Ca2CdAsBi in Cmc21, (100) slab, 4.5 Å thick film by DFT (LDA) → ionization potential 4.0 eV
YCu2Zn3 in P6/mmm, Ti replacing Y, substitution level 1/6 by DFT-PBEsol → substitution energy 1.6 eV
YGe3 in Cmcm, (100) surface, 6.0 Å film by DFT-HSE06 → calculated band gap 0.0 eV
CaNi4O8 in R-3m, As substituting for Ni (site 1 of 2), 1 in 8 by DFT-r2SCAN → net spin moment of the cell 4.997 μB, largest spin moment on one atom 1.690 μB
Co4AgAl5 in P4/mmm by DFT (LDA) (remark: doubtful: it includes the strain energy of another functional's geometry) → formation energy -0.5 eV/atom
CdSn3Se4 in R-3m by DFT-PBEsol (remark: without LO-TO splitting) → highest zone-center phonon 160 cm-1
Ag4BiSb in F-43m, neutral vacancy on the Ag sublattice, supercell size: 24 atoms, reference: pure elements by DFT-HSE06 (remark: doubtful: it includes the strain energy of another functional's geometry) → formation energy 0.5 eV
HfAuAl in P31m by DFT-r2SCAN → density of states within about 0.4 eV of the Fermi level 0.421 states/eV per atom
In4P2AsSb in Pm, neutral Sb on the In site (site 7 of 8), supercell size: 32 atoms, reference: pure elements by AM05 (remark: doubtful: it includes the strain energy of another functional's geometry) → formation energy 1.7 eV
ordered K0.4Li0.6I in C2/m, Mg replacing Li (4-fold site), substitution level 1/9 by PBEsol+D3(BJ) (remark: doubtful: it includes the strain energy of another functional's geometry) → substitution energy 2.6 eV
In4AlGaAs2Sb4 in C222 by mBEEF (remark: doubtful: it includes the strain energy of another functional's geometry) → energy of mixing from In2AlAsSb2 and In2GaAsSb2 in the F222 structure -0.108 meV/atom
SrRuAlO6 in P312, (11-20) slab, 10.0 Å thick film by MACE-MPA-0 (machine-learned potential) → surface energy 0.6 J/m2